DFT results

At the DFT (PBE) level, LaPt4Si2 (Cmmm) (no spin) shows a V/N of 18 Å^3/atom.